Compound & Case & Functional & Remark & Result \\
\hline
amorphous SiO2 with 4.1 OH per nm² & reaction O-H* + MoCl5 → O-MoCl4* + HCl at a full inhibitor layer of 2,2,6,6-tetramethyl-3,5-heptanedione (enol) (bound by Hthd + OH* → C11H19O2* + H2O; 1.4 per nm²), 1.45 nm² cell & optB88-vdW//r²SCAN+rVV10 & not checked against measurements; one patch of a glass that a learned potential made; the reference layer relaxed to a lower form; the slab has a lower form & ΔETS (vs. separated reactants) 0.30 eV; ETS − EIS, with the adsorbed state as initial state (IS) 1.17 eV; transition-state destabilization by the inhibitor (positive if raised), inhibited minus uninhibited surface at their respective best sites 0.92 eV; reaction energy before product desorption, relative to the separated reactants 0.21 eV; energy of the separated products relative to the separated reactants 0.35 eV \\
bare Ru(0001) & reaction Ru(tmm)(CO)3 → Ru(tmm)(CO)3* (between the inhibitors; Ru(tmm)(CO)3 = tricarbonyl(trimethylenemethane)ruthenium) at a full inhibitor layer of (dimethylamino)trimethylsilane (bound by SiMe3(NMe2) → SiC5H14N* + ½ H2; 1.9 per nm²), 1.57 nm² cell & optB88-vdW//r²SCAN+rVV10 & not checked against measurements; the inhibitors move aside, over an unknown barrier; the top may be a constrained point on the way into the layer & ΔETS (vs. separated reactants) 0.71 eV; ETS − EIS, with the adsorbed state as initial state (IS) 1.10 eV \\
a-Si3N4 with 4.3 NH2/nm² and 4.3 NH/nm² & reaction N-[C3H7Cl2Si]* + Hf(NMe2)4 → N-Hf(NMe2)3* + [C3H7Cl2Si]NMe2 (Hf(NMe2)4 = tetrakis(dimethylamido)hafnium) at a full inhibitor layer of trichloro(propyl)silane (bound by Si(nPr)Cl3 + H* → SiC3H7Cl2* + HCl; 2.6 per nm²), 1.16 nm² cell & rev-vdW-DF2//r²SCAN+rVV10 & not checked against measurements; from a constrained structure, not a true saddle; its edge-sharing tetrahedra may be unusually reactive; one patch of a glass that a learned potential made; the slab has a lower form & ΔETS (vs. separated reactants) 4.95 eV; ETS − EIS, with the adsorbed state as initial state (IS) 5.64 eV \\